Computed values

Q: What does hybrid DFT (HSE06) give for a 2D form of Sb3 Sc1 Se4 Te2 (+2% in-plane uniaxial strain perpendicular to the shortest lattice vector) (remark: doubtful)?
A: The electron affinity is 4.67 eV.

Q: What does MACE-MPA-0 (machine-learned potential) give for monoclinic Au2 Ga1 Se3 [Cc, no. 9]?
A: The isotropic shear modulus μ (Hill approximation) is 6.51 GPa, the polycrystalline Young's modulus (Hill) is 18.43 GPa, the Voigt-Reuss-Hill Poisson ratio ν_VRH is 0.415, the longitudinal wave velocity of the polycrystalline aggregate is 2.459 km/s, the polycrystalline transverse sound velocity is 0.935 km/s and the Debye temperature from elastic constants is 106.6 K.

Task: estimate the DFT (PBEsol) result for rhombohedral Na1 Sc1 Te2 [R-3m, no. 166] (constrained to the NaLuTe2 lattice).
Answer: stiffness matrix element C33 40.59 GPa, stiffness matrix element C44 15.29 GPa, Voigt-Reuss-Hill Poisson ratio ν_VRH 0.229, longitudinal wave velocity of the polycrystalline aggregate 3.341 km/s, polycrystalline transverse sound velocity 1.980 km/s and Debye temperature from elastic constants 210.8 K

Task: estimate the SCAN result for rhombohedral Cr1 Rh1 [R-3m, no. 166] (remark: not the ground state; doubtful: it includes the strain energy of another functional's geometry).
Answer: E_form 0.19 eV/atom

Q: What does SOGGA give for orthorhombic Al3 Co1 Hf1 Ni2 Zr2 [Amm2, no. 38] (+2% (001) biaxial strain)?
A: The density of states within about 0.2 eV of the Fermi energy is 0.718 states/eV per atom, the strain energy is 8.376 meV/atom and the half-trace of the in-plane stress tensor (compression negative) is 4.386 GPa.

Q: What does DFT (r2SCAN) give for rhombohedral Ni1 Pd2 Si4 [R-3m, no. 166]?
A: The volume is 14.8 A^3/atom.

Task: estimate the DFT (LDA) result for monoclinic Hf1 S1 Te5 Zr2 [Cm, no. 8] (-1% (001) biaxial strain).
Answer: density of states within about 0.2 eV of the Fermi energy 0.245 states/eV per atom

Task: estimate the MACE-MPA-0 (machine-learned potential) result for MgPtGa [P63/mmc].
Answer: ΔE relative to I4mm -73.00 meV/atom

Q: What does OFR2 give for CaGeAs2 [I-42d]?
A: The volume is 24.8 A^3/atom.

Q: What does TASK give for trigonal Au3 Pd1 Sn6 [P3m1, no. 156] (-2.4% (0001) biaxial strain) (remark: doubtful: the average over energy may be far from the value at the Fermi level itself, and can even change the other way)?
A: The density of states within about 0.2 eV of the Fermi energy is 0.380 states/eV per atom.

Q: What does DFT (LDA) give for tetragonal Cr1 Fe2 Pt1 [I-4m2, no. 119] (remark: doubtful)?
A: The density of states within about 0.2 eV of the Fermi energy is 1.034 states/eV per atom, the mean Fermi velocity ⟨v_F⟩ is 2.848 10⁵ m/s, the spin polarisation near the Fermi level is -19.08 %, the largest single-site spin moment (m_max) is 1.955 μ_B, the magnetocrystalline anisotropy energy (positive for an easy axis) is -0.327 meV/atom and the magneto-crystalline anisotropy energy (MAE) per volume (positive values favour an easy axis) is -4.510 MJ/m³.

Task: estimate the DFT (LDA) result for tetragonal Au2 Cr1 [I4/mmm, no. 139] (under uniaxial strain of +1.2% in the [001] direction).
Answer: density of states within about 0.4 eV of the Fermi energy 0.740 states/eV per atom, largest single-site spin moment (m_max) 3.258 μ_B, μ_orb of the most magnetic element -0.045 μ_B, strain energy 0.983 meV/atom and uniaxial stress (tension positive) 1.815 GPa